DFT results

When cubic Al3GaN4 (space group #221) is calculated with LDA, the mixing energy relative to AlN and GaN in the Fm-3m structure is 28.68 meV per atom.